HSE06 gives calcium tin selenide (CaSnSe2) [No. 141] a calculated energy band gap of 0.92 eV. HSE06 predicts that mercury zinc beryllium sulfide (HgZn2Be2S5) [No. 36] has a calculated energy band gap of 3.37 eV. HSE06 gives Mn12Ge11O32(CO4) [No. 1] a calculated energy band gap of 2.77 eV. HSE06 gives Ca3Cd2As2Se2 [R-3m] a calculated energy band gap of 1.89 eV. HSE06 gives KLiSc2Te4 [R-3m] a calculated energy band gap of 1.38 eV. HSE06 gives GeO(SeO4) [C2/c] a calculated energy band gap of 4.02 eV. r2SCAN gives magnesium ruthenium iridium silicide (Mg2RuIrSi2) [No. 115] a calculated energy band gap of 0.00 eV. DD-r²SCANH with spin-orbit coupling predicts that double perovskite Rb2NaInF6 has a calculated energy band gap of 11.48 eV.